Relaxed structures from a DFT study of these cases:
- a 2-atom Mo cluster on θ-TaN(0001), with a full layer of NH in the places of the next N
- a single Mo adatom on θ-TaN(0001), with a full layer of NH in the places of the next N
- a 3-atom Mo cluster on θ-TaN(0001), with a full layer of NH in the places of the next N
- a 4-atom Mo cluster on θ-TaN(0001), with a full layer of NH in the places of the next N
- a 5-atom Mo cluster on θ-TaN(0001), with a full layer of NH in the places of the next N
- a 6-atom Mo cluster on θ-TaN(0001), with a full layer of NH in the places of the next N

They can include metastable forms and reference structures, such as a clean host or a free molecule. Learned potentials proposed many of the starting structures, and made any amorphous part.

A slab (H12Mo2N48Ta48), relaxed in PBEsol with the first 36 atoms held:
110
Lattice="10.1499 0 0 -5.0749 8.79 0 0 0 29.4" pbc="T T F"
Ta 0 0 2
Ta 5.075 0 2
Ta 2.537 1.465 2
Ta 7.612 1.465 2
Ta 0 2.93 2
Ta 5.075 2.93 2
Ta -2.538 4.395 2
Ta 2.537 4.395 2
Ta 0 5.86 2
Ta 5.075 5.86 2
Ta -2.538 7.325 2
Ta 2.537 7.325 2
N 3.383 0 3.44
N 8.458 0 3.44
N 0.846 1.465 3.44
N 5.921 1.465 3.44
N -1.692 2.93 3.44
N 3.383 2.93 3.44
N 0.846 4.395 3.44
N 5.921 4.395 3.44
N -1.692 5.86 3.44
N 3.383 5.86 3.44
N -4.229 7.325 3.44
N 0.846 7.325 3.44
Ta 0 0 4.88
Ta 5.075 0 4.88
Ta 2.537 1.465 4.88
Ta 7.612 1.465 4.88
Ta 0 2.93 4.88
Ta 5.075 2.93 4.88
Ta -2.538 4.395 4.88
Ta 2.537 4.395 4.88
Ta 0 5.86 4.88
Ta 5.075 5.86 4.88
Ta -2.538 7.325 4.88
Ta 2.537 7.325 4.88
N 0.846 1.463 6.311
N 5.92 1.464 6.311
N 3.384 2.931 6.31
N 8.456 2.93 6.309
N 0.846 4.396 6.31
N 5.919 4.396 6.311
N -1.693 5.861 6.311
N 3.383 5.86 6.311
N -4.23 7.326 6.314
N 0.846 7.325 6.311
N -1.692 8.789 6.31
N 3.384 8.789 6.312
Ta -0.002 2.929 7.742
Ta 10.148 -0.001 7.764
Ta 2.538 1.465 7.753
Ta 7.613 1.464 7.755
Ta 5.077 2.93 7.758
Ta -2.539 4.398 7.755
Ta 2.536 4.394 7.756
Ta -0.004 5.861 7.755
Ta 5.071 5.862 7.761
Ta -2.539 7.326 7.76
Ta 2.539 7.324 7.761
Ta 0 8.788 7.757
N 8.449 2.933 9.14
N 0.834 4.396 9.14
N 3.378 0.006 9.167
N 8.46 0.003 9.173
N 0.848 1.464 9.16
N 5.937 1.457 9.166
N 3.385 2.924 9.168
N 5.928 4.401 9.169
N -1.697 5.859 9.163
N 3.374 5.855 9.169
N -4.236 7.343 9.181
N 0.846 7.314 9.17
Ta 2.565 1.461 10.612
Ta 7.578 1.45 10.619
Ta -0.002 2.945 10.572
Ta 5.081 2.925 10.616
Ta 2.537 4.394 10.638
Ta 7.572 4.411 10.622
Ta 0.004 5.868 10.628
Ta 5.073 5.868 10.626
Ta -2.546 7.326 10.623
Ta 2.533 7.323 10.616
Ta -0.001 8.781 10.62
Ta -5.059 8.786 10.653
N 5.903 1.457 11.854
N 3.394 2.925 11.858
N 8.409 2.937 11.872
N 0.925 4.391 11.897
N 5.899 4.394 11.858
N 3.389 5.872 11.858
N -4.219 7.311 11.873
N 0.859 7.336 11.862
N -1.688 8.782 11.86
N 8.466 0.017 11.964
N 0.851 1.474 11.987
N -1.664 5.836 11.992
H 1.703 1.697 12.563
H -1.973 6.412 12.794
H 3.129 8.295 12.816
H 3.417 0.044 12.88
H 5.927 1.454 12.874
H 3.43 2.985 12.877
Mo -0.652 4.183 12.916
H 5.919 4.386 12.879
H 3.362 5.811 12.877
H 0.851 7.34 12.883
H 5.883 7.332 12.893
Mo -0.796 1.689 13.081
H -0.023 2.977 14.187
H 8.926 0.782 14.534

A slab (H12Mo3N48Ta48, net moment 1 μB), relaxed in PBEsol with the first 36 atoms held:
111
Lattice="10.1499 0 0 -5.0749 8.79 0 0 0 29.4" pbc="T T F"
Ta 0 0 2
Ta 5.075 0 2
Ta 2.537 1.465 2
Ta 7.612 1.465 2
Ta 0 2.93 2
Ta 5.075 2.93 2
Ta -2.538 4.395 2
Ta 2.537 4.395 2
Ta 0 5.86 2
Ta 5.075 5.86 2
Ta -2.538 7.325 2
Ta 2.537 7.325 2
N 3.383 0 3.44
N 8.458 0 3.44
N 0.846 1.465 3.44
N 5.921 1.465 3.44
N -1.692 2.93 3.44
N 3.383 2.93 3.44
N 0.846 4.395 3.44
N 5.921 4.395 3.44
N -1.692 5.86 3.44
N 3.383 5.86 3.44
N -4.229 7.325 3.44
N 0.846 7.325 3.44
Ta 0 0 4.88
Ta 5.075 0 4.88
Ta 2.537 1.465 4.88
Ta 7.612 1.465 4.88
Ta 0 2.93 4.88
Ta 5.075 2.93 4.88
Ta -2.538 4.395 4.88
Ta 2.537 4.395 4.88
Ta 0 5.86 4.88
Ta 5.075 5.86 4.88
Ta -2.538 7.325 4.88
Ta 2.537 7.325 4.88
N 0.847 1.464 6.312
N 5.92 1.463 6.308
N -1.692 2.931 6.309
N 3.381 2.929 6.312
N 0.848 4.395 6.309
N 5.917 4.399 6.313
N -1.694 5.866 6.313
N 3.387 5.859 6.316
N -4.229 7.324 6.318
N 0.847 7.326 6.311
N -1.694 8.787 6.315
N 3.384 8.788 6.312
Ta 7.612 1.467 7.746
Ta 0 2.932 7.748
Ta -5.073 8.788 7.75
Ta 2.539 1.461 7.759
Ta 5.073 2.929 7.751
Ta -2.538 4.398 7.751
Ta 2.541 4.394 7.758
Ta 0 5.861 7.752
Ta 5.076 5.862 7.774
Ta -2.542 7.326 7.775
Ta 2.54 7.321 7.757
Ta -0.002 8.787 7.755
N 8.439 0.004 9.14
N 0.849 1.48 9.145
N -1.692 2.934 9.15
N 5.931 1.458 9.157
N 3.37 2.913 9.167
N 0.849 4.384 9.16
N 5.92 4.398 9.166
N -1.697 5.865 9.167
N 3.393 5.862 9.182
N 0.861 7.327 9.165
N 5.922 7.317 9.192
N -1.7 8.785 9.183
Ta 10.092 0.067 10.565
Ta 2.547 1.463 10.647
Ta 7.582 1.49 10.608
Ta 5.069 2.907 10.598
Ta 0.002 2.965 10.613
Ta -2.534 4.39 10.595
Ta 2.555 4.385 10.613
Ta 0.021 5.854 10.601
Ta 2.524 7.318 10.639
Ta 0.002 8.773 10.602
Ta 5.122 5.827 10.693
Ta -2.535 7.276 10.697
N 5.897 1.454 11.843
N 5.929 4.301 11.844
N 0.87 4.412 11.846
N -1.611 5.811 11.846
N 0.833 7.321 11.849
N 8.362 0.033 11.929
N 3.397 2.932 11.852
N -1.715 2.979 11.949
N 3.399 -0.001 11.959
N 0.884 1.558 11.95
N 3.383 5.836 11.979
N -3.888 6.785 12.393
H 3.932 0.018 12.838
H -1.967 3.508 12.803
Mo -0.765 1.376 12.948
H 5.933 1.46 12.863
H 3.381 2.899 12.872
H 5.871 4.233 12.861
H 0.831 4.373 12.867
H 3.049 5.418 12.863
H -1.547 5.87 12.865
H 0.859 7.324 12.869
Mo 4.405 7.514 12.873
H 6.632 6.061 13.027
Mo -3.583 8.736 13.018
H 10.11 0.041 14.178
H -2.551 8.222 14.366

A slab (H12Mo3N48Ta48), relaxed in PBEsol with the first 36 atoms held:
111
Lattice="10.1499 0 0 -5.0749 8.79 0 0 0 29.4" pbc="T T F"
Ta 0 0 2
Ta 5.075 0 2
Ta 2.537 1.465 2
Ta 7.612 1.465 2
Ta 0 2.93 2
Ta 5.075 2.93 2
Ta -2.538 4.395 2
Ta 2.537 4.395 2
Ta 0 5.86 2
Ta 5.075 5.86 2
Ta -2.538 7.325 2
Ta 2.537 7.325 2
N 3.383 0 3.44
N 8.458 0 3.44
N 0.846 1.465 3.44
N 5.921 1.465 3.44
N -1.692 2.93 3.44
N 3.383 2.93 3.44
N 0.846 4.395 3.44
N 5.921 4.395 3.44
N -1.692 5.86 3.44
N 3.383 5.86 3.44
N -4.229 7.325 3.44
N 0.846 7.325 3.44
Ta 0 0 4.88
Ta 5.075 0 4.88
Ta 2.537 1.465 4.88
Ta 7.612 1.465 4.88
Ta 0 2.93 4.88
Ta 5.075 2.93 4.88
Ta -2.538 4.395 4.88
Ta 2.537 4.395 4.88
Ta 0 5.86 4.88
Ta 5.075 5.86 4.88
Ta -2.538 7.325 4.88
Ta 2.537 7.325 4.88
N 3.383 0 6.31
N 8.458 0 6.309
N 0.846 1.465 6.309
N 5.92 1.465 6.31
N -1.692 2.93 6.31
N 3.384 2.931 6.31
N 0.846 4.396 6.31
N 5.921 4.394 6.31
N -1.691 5.86 6.31
N 3.383 5.86 6.31
N -4.229 7.325 6.309
N 0.845 7.325 6.31
Ta 0 0 7.745
Ta 5.076 0 7.759
Ta 2.538 1.463 7.755
Ta 7.613 1.467 7.755
Ta -0.002 2.93 7.755
Ta 5.075 2.93 7.76
Ta -2.539 4.396 7.759
Ta 2.537 4.394 7.759
Ta 0 5.86 7.76
Ta 5.072 5.86 7.755
Ta -2.537 7.327 7.755
Ta 2.538 7.323 7.755
N 8.452 0 9.146
N 0.849 1.47 9.146
N -4.226 7.32 9.146
N 3.384 0 9.164
N 5.932 1.462 9.17
N -1.692 2.931 9.164
N 3.375 2.922 9.17
N 0.842 4.384 9.17
N 5.917 4.406 9.17
N -1.7 5.869 9.17
N 3.383 5.86 9.165
N 0.857 7.328 9.17
Ta 0 0.001 10.616
Ta 5.063 0 10.617
Ta 2.551 1.483 10.623
Ta 7.59 1.468 10.623
Ta 5.075 2.93 10.626
Ta 0.008 2.951 10.623
Ta -2.532 4.385 10.617
Ta 2.543 4.405 10.617
Ta 5.083 5.84 10.624
Ta 0 5.86 10.626
Ta -2.524 7.308 10.623
Ta 2.515 7.322 10.623
N 8.39 -0.001 11.872
N 0.88 1.524 11.872
N 5.899 1.461 11.857
N 3.391 2.951 11.857
N 0.86 4.412 11.857
N 5.935 4.379 11.857
N -1.685 5.84 11.857
N -4.195 7.266 11.873
N 0.824 7.329 11.857
N 3.334 0.001 11.957
N -1.667 2.889 11.957
N 3.407 5.902 11.957
H 3.892 0.002 12.825
H -1.945 3.372 12.826
H 3.13 5.422 12.827
H 5.977 1.458 12.876
H 3.349 2.885 12.875
H 0.824 4.344 12.875
H 5.899 4.447 12.876
H -1.727 5.905 12.875
H 0.902 7.333 12.876
Mo 1.352 -0.001 13.213
Mo -0.676 1.173 13.209
Mo 4.399 7.621 13.213
H 8.503 0.002 14.452
H 0.822 1.429 14.451
H -4.25 7.365 14.454

A slab (H12Mo4N48Ta48), relaxed in PBEsol with the first 36 atoms held:
112
Lattice="10.1499 0 0 -5.0749 8.79 0 0 0 29.4" pbc="T T F"
Ta 0 0 2
Ta 5.075 0 2
Ta 2.537 1.465 2
Ta 7.612 1.465 2
Ta 0 2.93 2
Ta 5.075 2.93 2
Ta -2.538 4.395 2
Ta 2.537 4.395 2
Ta 0 5.86 2
Ta 5.075 5.86 2
Ta -2.538 7.325 2
Ta 2.537 7.325 2
N 3.383 0 3.44
N 8.458 0 3.44
N 0.846 1.465 3.44
N 5.921 1.465 3.44
N -1.692 2.93 3.44
N 3.383 2.93 3.44
N 0.846 4.395 3.44
N 5.921 4.395 3.44
N -1.692 5.86 3.44
N 3.383 5.86 3.44
N -4.229 7.325 3.44
N 0.846 7.325 3.44
Ta 0 0 4.88
Ta 5.075 0 4.88
Ta 2.537 1.465 4.88
Ta 7.612 1.465 4.88
Ta 0 2.93 4.88
Ta 5.075 2.93 4.88
Ta -2.538 4.395 4.88
Ta 2.537 4.395 4.88
Ta 0 5.86 4.88
Ta 5.075 5.86 4.88
Ta -2.538 7.325 4.88
Ta 2.537 7.325 4.88
N 3.383 0.001 6.313
N 0.846 1.465 6.312
N 5.922 1.465 6.313
N -1.692 2.93 6.312
N 3.385 2.93 6.314
N 0.846 4.395 6.312
N 5.922 4.395 6.313
N -1.693 5.862 6.314
N 3.383 5.859 6.313
N -4.23 7.326 6.313
N 0.845 7.324 6.313
N 3.382 8.789 6.314
Ta 0 2.93 7.743
Ta 5.075 0 7.758
Ta 10.146 0 7.756
Ta 2.539 1.468 7.756
Ta 7.614 1.462 7.756
Ta 5.077 2.93 7.759
Ta -2.536 4.398 7.756
Ta 2.539 4.392 7.756
Ta -0.004 5.86 7.756
Ta 5.075 5.86 7.758
Ta -2.539 7.327 7.759
Ta 2.536 7.323 7.759
N 0.853 1.452 9.149
N 8.443 2.93 9.149
N 0.853 4.408 9.149
N 3.376 0.01 9.173
N 5.933 1.467 9.173
N 3.386 2.93 9.167
N 5.933 4.393 9.173
N -1.694 5.863 9.167
N 3.376 5.85 9.174
N -4.234 7.336 9.173
N 0.841 7.314 9.174
N 3.381 8.787 9.167
Ta 5.075 0 10.626
Ta 2.552 1.454 10.632
Ta 7.596 1.458 10.633
Ta 0 2.93 10.56
Ta 5.085 2.93 10.613
Ta 2.552 4.405 10.633
Ta 7.595 4.402 10.632
Ta 0.001 5.878 10.633
Ta 5.075 5.86 10.626
Ta -2.543 7.334 10.613
Ta 2.532 7.316 10.613
Ta 5.077 8.772 10.633
N 0.88 1.407 11.914
N 5.902 1.467 11.859
N 8.391 2.931 11.914
N 5.901 4.393 11.859
N 0.879 4.453 11.913
N 3.391 5.878 11.86
N -4.218 7.31 11.859
N 0.857 7.341 11.86
N -1.684 8.773 11.859
N 8.464 0.01 11.96
N 3.374 2.93 11.96
N -1.688 5.853 11.96
H 3.998 2.934 12.78
H -2 6.398 12.778
H 3.077 8.263 12.784
H 3.365 0.037 12.879
H 5.96 1.462 12.879
H 5.961 4.398 12.879
H 3.366 5.825 12.879
H 0.823 7.292 12.879
H 5.898 7.358 12.879
Mo -0.734 1.661 13.106
Mo 1.472 2.931 13.104
Mo -0.738 4.209 13.101
H 9.176 1.251 14.912
H 1.949 2.946 14.909
H -0.969 4.628 14.906
Mo 0.001 2.938 15.032

A slab (H12Mo5N48Ta48), relaxed in PBEsol with the first 36 atoms held:
113
Lattice="10.1499 0 0 -5.0749 8.79 0 0 0 29.4" pbc="T T F"
Ta 0 0 2
Ta 5.075 0 2
Ta 2.537 1.465 2
Ta 7.612 1.465 2
Ta 0 2.93 2
Ta 5.075 2.93 2
Ta -2.538 4.395 2
Ta 2.537 4.395 2
Ta 0 5.86 2
Ta 5.075 5.86 2
Ta -2.538 7.325 2
Ta 2.537 7.325 2
N 3.383 0 3.44
N 8.458 0 3.44
N 0.846 1.465 3.44
N 5.921 1.465 3.44
N -1.692 2.93 3.44
N 3.383 2.93 3.44
N 0.846 4.395 3.44
N 5.921 4.395 3.44
N -1.692 5.86 3.44
N 3.383 5.86 3.44
N -4.229 7.325 3.44
N 0.846 7.325 3.44
Ta 0 0 4.88
Ta 5.075 0 4.88
Ta 2.537 1.465 4.88
Ta 7.612 1.465 4.88
Ta 0 2.93 4.88
Ta 5.075 2.93 4.88
Ta -2.538 4.395 4.88
Ta 2.537 4.395 4.88
Ta 0 5.86 4.88
Ta 5.075 5.86 4.88
Ta -2.538 7.325 4.88
Ta 2.537 7.325 4.88
N 3.384 0 6.317
N 8.456 0.001 6.305
N 0.849 1.469 6.31
N 5.919 1.465 6.314
N -1.692 2.932 6.314
N 3.383 2.929 6.316
N 0.845 4.395 6.316
N 5.922 4.393 6.314
N -1.692 5.86 6.316
N 3.383 5.857 6.311
N -4.226 7.323 6.309
N 0.842 7.325 6.312
Ta 0.003 0.002 7.731
Ta 7.612 1.468 7.749
Ta 2.533 7.321 7.738
Ta 5.073 -0.001 7.762
Ta 2.541 1.465 7.763
Ta 0 2.93 7.763
Ta 5.075 2.93 7.762
Ta -2.538 4.395 7.764
Ta 2.533 4.392 7.762
Ta -0.001 5.857 7.763
Ta 5.074 5.861 7.751
Ta -2.534 7.325 7.762
N 8.455 0.001 9.136
N 3.378 5.857 9.148
N -4.223 7.323 9.146
N 3.384 0 9.184
N 0.854 1.475 9.157
N 5.922 1.462 9.178
N -1.686 2.931 9.178
N 3.379 2.931 9.189
N 0.842 4.388 9.19
N 5.918 4.401 9.179
N -1.69 5.864 9.192
N 0.844 7.321 9.159
Ta 0.013 0.002 10.528
Ta 5.051 0 10.637
Ta 2.541 1.484 10.649
Ta 7.606 1.484 10.607
Ta 5.074 2.924 10.625
Ta -2.532 4.396 10.635
Ta 2.542 4.389 10.645
Ta 5.082 5.839 10.619
Ta -0.011 5.864 10.647
Ta -2.541 7.308 10.646
Ta 2.528 7.311 10.58
Ta 0.005 2.957 10.653
N 8.517 0.022 11.818
N 3.4 2.935 11.882
N 5.927 4.374 11.868
N -1.695 5.844 11.886
N 3.429 5.886 11.892
N 0.834 7.367 11.907
N 5.958 1.416 11.954
N 0.821 1.487 11.951
N 8.495 2.853 11.995
N 0.874 4.435 11.962
N 5.857 7.326 11.952
N -1.727 8.78 11.984
H 5.726 1.938 12.813
H 8.089 3.398 12.774
H 3.38 2.97 12.903
H 0.692 4.049 12.903
H 5.846 4.486 12.882
H -1.672 5.903 12.906
H -1.203 8.723 12.873
Mo -3.639 8.783 13.054
Mo 9.265 1.143 13.243
Mo 1.908 6.239 13.197
Mo 4.148 7.257 13.279
Mo 1.907 8.596 13.305
H 7.809 1.144 14.41
H 3.535 5.94 14.42
H -5.013 8.697 14.367
H 0.966 7.434 14.472
H -2.637 8.781 14.505

A slab (H12Mo6N48Ta48, net moment 6.9 μB), relaxed in PBEsol with the first 36 atoms held:
114
Lattice="10.1499 0 0 -5.0749 8.79 0 0 0 29.4" pbc="T T F"
Ta 0 0 2
Ta 5.075 0 2
Ta 2.537 1.465 2
Ta 7.612 1.465 2
Ta 0 2.93 2
Ta 5.075 2.93 2
Ta -2.538 4.395 2
Ta 2.537 4.395 2
Ta 0 5.86 2
Ta 5.075 5.86 2
Ta -2.538 7.325 2
Ta 2.537 7.325 2
N 3.383 0 3.44
N 8.458 0 3.44
N 0.846 1.465 3.44
N 5.921 1.465 3.44
N -1.692 2.93 3.44
N 3.383 2.93 3.44
N 0.846 4.395 3.44
N 5.921 4.395 3.44
N -1.692 5.86 3.44
N 3.383 5.86 3.44
N -4.229 7.325 3.44
N 0.846 7.325 3.44
Ta 0 0 4.88
Ta 5.075 0 4.88
Ta 2.537 1.465 4.88
Ta 7.612 1.465 4.88
Ta 0 2.93 4.88
Ta 5.075 2.93 4.88
Ta -2.538 4.395 4.88
Ta 2.537 4.395 4.88
Ta 0 5.86 4.88
Ta 5.075 5.86 4.88
Ta -2.538 7.325 4.88
Ta 2.537 7.325 4.88
N 8.455 -0.001 6.314
N 0.846 1.465 6.309
N 5.921 1.465 6.318
N 3.385 2.932 6.314
N 8.455 2.931 6.314
N 0.846 4.398 6.315
N 5.92 4.395 6.32
N -1.692 5.86 6.318
N 3.383 5.86 6.318
N 0.846 7.325 6.32
N 5.921 7.322 6.315
N -1.69 8.788 6.314
Ta 2.541 1.465 7.739
Ta -0.002 2.933 7.739
Ta 5.073 8.787 7.739
Ta 5.077 0.001 7.763
Ta 7.611 1.465 7.756
Ta 5.077 2.929 7.763
Ta -2.538 4.398 7.763
Ta 2.538 4.396 7.756
Ta -0.002 5.862 7.763
Ta 5.073 5.859 7.763
Ta -2.537 7.324 7.756
Ta 2.537 7.323 7.763
N 0.846 1.465 9.146
N 5.921 1.465 9.183
N 3.386 2.933 9.158
N 8.453 2.932 9.158
N 0.847 4.4 9.158
N 5.92 4.395 9.193
N -1.692 5.861 9.183
N 3.383 5.86 9.183
N 0.846 7.325 9.193
N 5.922 7.321 9.158
N -1.689 8.787 9.159
N 3.379 8.789 9.158
Ta 2.547 1.465 10.572
Ta 7.582 1.466 10.625
Ta -0.005 2.939 10.572
Ta 5.073 2.945 10.649
Ta 2.552 4.421 10.625
Ta 7.6 4.387 10.649
Ta 0.013 5.866 10.649
Ta 5.088 5.854 10.649
Ta -2.522 7.299 10.625
Ta 2.525 7.333 10.649
Ta -0.001 8.776 10.649
Ta 5.07 8.782 10.572
N 8.442 0.053 11.917
N 0.846 1.466 11.912
N 8.44 2.879 11.917
N 3.345 2.971 11.917
N 0.9 4.383 11.917
N 5.92 4.395 11.885
N -4.176 7.338 11.917
N 0.846 7.325 11.885
N -1.728 8.749 11.917
N 5.879 1.466 11.977
N -1.671 5.824 11.977
N 3.404 5.897 11.977
H 6.393 1.466 12.876
H 5.92 4.394 12.907
H 3.146 5.449 12.875
H -1.928 6.27 12.876
H 0.846 7.325 12.907
Mo 3.908 1.466 13.075
Mo -0.685 4.118 13.074
Mo 4.389 7.603 13.072
Mo 1.675 0.035 13.226
Mo -0.807 1.468 13.225
Mo 1.673 2.898 13.229
H 0.846 1.464 14.335
H 8.922 0.13 14.435
H 3.04 0.34 14.439
H 3.045 2.603 14.437
H -1.226 2.802 14.438
H 0.731 3.938 14.437
H -4.346 7.789 14.435
